{"compound": "CrAs₄", "space_group": "C2/c", "method": "DFT-r2SCAN", "stiffness matrix element C46 [GPa]": -0.9}
{"compound": "Au₃LaCa₂", "space_group": "Cmmm", "method": "DFT-r2SCAN", "distance between the nearest calcium and gold atoms [Å]": 3.14, "distance between the nearest lanthanum and gold atoms [Å]": 3.17}
{"compound": "Ga₅PdIr₄", "space_group": "P4/mmm", "method": "DFT-r2SCAN", "imaginary dielectric function ε_2 (interband only) at 0.5 eV": 40, "imaginary dielectric function ε_2 (interband only) at 0.75 eV": 28, "imaginary dielectric function ε_2 (interband only) at 1 eV": 28, "imaginary dielectric function ε_2 (interband only) at 1.25 eV": 23, "imaginary dielectric function ε_2 (interband only) at 1.5 eV": 16, "imaginary dielectric function ε_2 (interband only) at 2 eV": 14}
{"compound": "InCaSb", "space_group": "Cmcm", "method": "r2SCAN+rVV10", "DOS at the Fermi level (SOC included) [per eV per atom]": 0.07}
{"compound": "Ga₃Ir₂Sr₄", "space_group": "C2/m", "method": "DFT-r2SCAN", "stiffness matrix element C46 [GPa]": -11.3}
{"compound": "PdMg₂Sr₂", "space_group": "C2/c", "method": "DFT-r2SCAN", "stiffness matrix element C44 [GPa]": 16.2, "stiffness matrix element C55 [GPa]": 14.7, "stiffness matrix element C66 [GPa]": 7.4, "stiffness matrix element C15 [GPa]": -6.1, "stiffness matrix element C25 [GPa]": 3.0, "stiffness matrix element C35 [GPa]": -1.6}
{"compound": "In₂Pd₂NiMg₅", "space_group": "P4/mbm", "method": "DFT-r2SCAN", "PDOS(E_F) of nickel 3d orbitals per eV per atom of Ni": 0.39, "PDOS(E_F) of palladium 4d orbitals per eV per atom of Pd": 0.11, "PDOS(E_F) of indium 5s orbitals per eV per atom of In": 0.094, "PDOS(E_F) of indium 5p orbitals per eV per atom of In": 0.45}
{"compound": "CeRbPo₂", "space_group": "P6₃/mmc", "method": "DFT-HSE06", "calculated bandgap [eV]": 2.0}
{"compound": "RbTaOI4", "space_group": "C2", "method": "r2SCAN+rVV10 shifted to the HSE06 gap", "refractive index n (λ → ∞)": 2.34, "ε_inf": 5.49, "589 nm refractive index": 2.76, "double refraction at long wavelengths": 0.337, "optical birefringence at 589 nm": 0.845, "lowest photon energy with direct absorption coefficient α_dir ≥ 1 μm⁻¹ [eV]": 2.19}
{"compound": "AuCuTe₂", "space_group": "C2/m", "method": "r2SCAN+rVV10", "DOS at the Fermi level (SOC included) [per eV per atom]": 0.29}
{"compound": "CrSn₃P₆O₂₄", "space_group": "R3", "method": "DFT-r2SCAN", "average electron effective mass [mₑ]": 42.00}
{"compound": "Al₃Ga₄MgBa₂", "space_group": "P4̄m2", "method": "DFT-r2SCAN", "G [GPa]": 36.4, "Young's modulus (Y) [GPa]": 88.5, "ν": 0.21, "mass per unit volume [g/cc]": 4.68, "K [GPa]": 51.5, "universal anisotropy index A^U": 0.26}